DFT results

Task: estimate the HSE06 on r²SCAN geometries result for an In atom (bonded to 5 O; 3.70 Å from the defect) at an O vacancy holding one H (charge +1; as H on metal; the missing O was bonded to 3 In and 1 Ga; nearest metals Ga at 1.9 Å, In at 2.3 Å, In at 2.5 Å, In at 2.8 Å and In at 3.5 Å) in amorphous indium gallium zinc oxide with an atomic ratio of In:Ga:Zn = 10:1:1 (remark: such values missed their lab check, which had only other elements; a learned potential made the glass).
Answer: ¹¹⁵In nuclear quadrupole coupling constant (C_Q) 190 MHz

Task: estimate the HSE06 on r²SCAN+rVV10 geometries result for a bilayer of ZrSSe (Se-Zr-S from the bottom) on SnSe2 in AbC BaC stacking (site order bottom to top, uppercase = anion, coherently strained layers) (remark: not checked against measurements).
Answer: theoretical E_gap 1.4 eV

Q: What does transition-state theory on HSE06//r²SCAN+rVV10 with r²SCAN+rVV10's prefactor give for a single adatom of H on a one-layer-thick WS2 sheet (remark: the same calculation in r2SCAN+rVV10 missed its lab check on barriers)?
A: The surface-diffusion hop rate per path, lowest-barrier direction, 25 °C is 8.1e+07 s⁻¹, the surface-diffusion hop rate per path, lowest-barrier direction, 100 °C is 9.8e+08 s⁻¹, the surface-diffusion hop rate per path, lowest-barrier direction, 250 °C is 1.8e+10 s⁻¹ and the surface-diffusion hop rate per path, lowest-barrier direction, 400 °C is 9.8e+10 s⁻¹.

Task: estimate the r²SCAN result for He_i in cubic Sc2O3 (Ia-3, #206) (in the lowest-lying minimum on its diffusion path) (remark: not checked against measurements).
Answer: V_rel (q = 0) 2.6 Å^3